First-principles data

Mg$_4$FeO$_5$ (P$\bar{1}$) was studied in r2SCAN+U shifted to the HSE06 gap, where its onset of direct absorption at 1 per μm equals 4.43 eV, its computed onset above band gap equals 1.56 eV, its onset of direct absorption at 10 per μm equals 5.85 eV, its direct absorption at 589 nm equals 0.00 per μm and its efficiency of an ideal solar cell 0.5 μm thick by direct absorption equals 1.4 %.
Within r2SCAN+rVV10, C$_{14}$H$_{14}$S$_2$ (P2$_1$) is found to have an electrons per atom (filled shells, C 2p) of 3.1, a band centre from the valence band top (filled shells, C 2p) of -5.04 eV, an electrons per atom (filled shells, H 1s) of 0.7, a band centre from the valence band top (filled shells, H 1s) of -5.30 eV, an electrons per atom (filled shells, S 3p) of 4.1 and a band centre from the valence band top (filled shells, S 3p) of -3.27 eV.
BaLaMnSe$_3$ (Cmcm) was studied in r2SCAN+rVV10, where its field gradient Vzz (Ba) equals 3.42 ×10²¹ V/m², its field gradient's asymmetry (Ba) equals 0.95, its quadrupole coupling size (Ba) equals 19.5 MHz, its highest NQR line (Ba) equals 11.1 MHz, its field gradient Vzz (La) equals 3.98 ×10²¹ V/m² and its field gradient's asymmetry (La) equals 0.29.
Within r2SCAN, Ni$_4$PdCu$_7$ (P$\bar{1}$) is found to have a mean Bader charge (Ni) of -0.02 e, a mean Bader charge (Pd) of -0.39 e and a mean Bader charge (Cu) of 0.07 e.
ZrNiAl$_2$ (R$\bar{3}$m) was studied in r2SCAN, where its states at the Fermi level equals 0.46 per eV per atom.
Within r2SCAN, Fe$_3$Al$_{13}$ (R3c) is found to have a states at the Fermi level of 0.42 per eV per atom.
Within r2SCAN+rVV10, RbLa$_2$Br$_6$ (C2/m) is found to have a distance to the next valence band of its spin of 2.42 eV.
BaPbP$_2$O$_7$ (Pnma) was studied in r2SCAN, where its mean Bader charge (Ba) equals 1.71 e, its mean Bader charge (Pb) equals 1.54 e, its mean Bader charge (P) equals 3.86 e and its mean Bader charge (O) equals -1.57 e.
C$_{12}$H$_{24}$AgI$_3$S$_6$ (C2/m) was studied in r2SCAN+rVV10, where its distance to the next valence band equals 0.30 eV.
Within r2SCAN, Y$_2$MgZn$_{16}$ (R3m) is found to have an interband ε2 (3 eV) of 20 and an interband ε2 (5 eV) of 5.1.
Within r2SCAN+rVV10, C$_{10}$H$_8$N$_2$O$_3$S (P$\bar{1}$) is found to have a mean Bader charge (C) of 0.21 e, a mean Bader charge (H) of 0.17 e, a mean Bader charge (O) of -1.41 e, a mean Bader charge (N) of -1.32 e and a mean Bader charge (S) of 3.45 e.
Cs$_3$BiCl$_6$ (C2/c) was studied in r2SCAN+SOC, where its valence spin splitting equals 0.00 meV, its valence spin splitting coefficient α equals 0.00 eV Å, its conduction spin splitting equals 0.00 meV and its conduction spin splitting coefficient α equals 0.00 eV Å.